OsSrNa₂O₆ (space group P2₁/c, monoclinic)
functional: r²SCAN
principal EFG component Vzz at the Os site: -4.28 ×10²¹ V/m²
ηQ(Os): 0.38
magnitude of CQ(Os): 89.0 MHz
highest ν_NQR(Os): 45.5 MHz

Ni2Pt9In (space group P4/mmm)
functional: r2SCAN+SOC
orbital magnetic moment of nickel with spins along c: 0.027 μ_B
orbital moment of Ni for a-axis magnetisation: 0.025 μ_B

C₂H₈AuClN₄S₂ (space group C2/c, monoclinic), 197Au Mössbauer spectrum
functional: r2SCAN+rVV10
quadrupole splitting (QS) at the Au site: -6.32 mm/s
principal EFG component Vzz at the Au site: -57.1 ×10²¹ V/m²
ηQ(Au): 0.52

MgCu₂SiSe₂S₂ (space group C2, monoclinic)
functional: r²SCAN
S rms displacement from equilibrium along a, ⟨u_a²⟩^(1/2), at 298 K: 0.091 angstrom
root-mean-square displacement of sulfur atoms along b at 298 K: 0.096 angstrom
root mean square atomic displacement (S, ∥ c, 298 K): 0.097 angstrom